Crystal; Space group; System; Theory; Remark; Result
Fr2AgAuCl6; I4/mmm, #139; (100)-oriented surface, t_film = 14.5 Å; HISS; -; valence band maximum below the vacuum level 7.41 eV
MnAuAg; I4mm, #107; -; SevenNet-l3i5 (machine-learned potential); without LO-TO splitting; highest phonon wavenumber at q = 0 (without LO–TO splitting) 159 cm⁻¹